an adsorbate layer of NH₂ on NbSi₂(101̄2) with Si termination (1.53 nm² cell) was studied in optB88-vdW//rev-vdW-DF2 (remark: not checked against measurements; the surface itself rearranges; at best metastable in rev-vdW-DF2; may be far too high, as forms that rebuild the surface were set aside), where its average formation energy per adsorbate at a coverage of 14.3 nm⁻², relative to gas-phase NH₃ and H₂ equals -0.39 eV.
C adlayer on the Al-terminated Al₃Ti(110) surface (1.4 nm² cell) was studied in optB88-vdW//rev-vdW-DF2 (remark: not checked against measurements; the surface itself rearranges; lies above a mixture of thinner and denser layers in rev-vdW-DF2), where its average formation energy per adsorbate at a coverage of 2.1 nm⁻², relative to gas-phase CH₄ and H₂ equals 1.96 eV and its average formation energy per adsorbate at a coverage of 4.3 nm⁻², relative to gas-phase CH₄ and H₂ equals 1.73 eV.
CH adlayer on the Pt(111) surface (1.29 nm² cell) was studied in rev-vdW-DF2, where its average formation energy per adsorbate at a coverage of 0.8 nm⁻², relative to gas-phase CH₄ and H₂ equals 0.58 eV, its average formation energy per adsorbate at a coverage of 2.3 nm⁻², relative to gas-phase CH₄ and H₂ equals 0.64 eV, its average formation energy per adsorbate at a coverage of 4.7 nm⁻², relative to gas-phase CH₄ and H₂ equals 0.81 eV, its average formation energy per adsorbate at a coverage of 7.0 nm⁻², relative to gas-phase CH₄ and H₂ equals 1.04 eV and its average formation energy per adsorbate at a coverage of 14.8 nm⁻², relative to gas-phase CH₄ and H₂ equals 1.63 eV.
an atomic H overlayer on Si-terminated RhSi(011) in the MnP structure, with axes b < a < c (1.58 nm² cell) was studied in r²SCAN+rVV10//rev-vdW-DF2 (remark: not checked against measurements), where its E_f per adsorbate at 24.0 nm⁻² (average, referenced to H₂(g)) equals 0.01 eV.